Computed values

r²SCAN predicts that an O atom (bonded to 4 In; to 3 In and 1 Zn without the defect; 3.12 Å from the defect) at interstitial H (charge -1; as H on metal; nearest metals Zn at 1.7 Å, In at 1.9 Å, In at 2.7 Å, In at 3.1 Å and In at 3.2 Å) in amorphous InZnO_x (In/Zn = 2/1) (remark: not checked against measurements; a learned potential made the glass; usually not the lowest form at this charge; without the cell's charged background, about 0.2 eV higher per unit of positive charge; with the core hole its sign may differ) has an initial-state O 1s binding-energy shift (relative to its element's mean in the defect-free film) of -0.16 eV and an initial-state O 1s binding-energy shift (relative to the same atom without the defect) of -0.16 eV.
r2SCAN with a full core hole gives an O atom (of a hydroxyl; neighbours Ga at 1.88 Å (which has 5 O), Zn at 2.02 Å (4 O); H at 0.994 Å; 0.99 Å from the defect) at interstitial H (charge +1; as a hydroxyl; nearest metals Zn at 2.2 Å, Ga at 2.3 Å, Zn at 2.4 Å, Zn at 2.6 Å and Ga at 2.6 Å) in amorphous GaZnO_x (Ga/Zn = 1/1) (remark: such values missed their lab check; a learned potential made the glass) a shift of the onset of the O K-edge absorption (relative to the same atom without the defect) of 1.80 eV and a shift of the centroid of the O K-edge absorption (relative to the same atom without the defect) of 0.81 eV.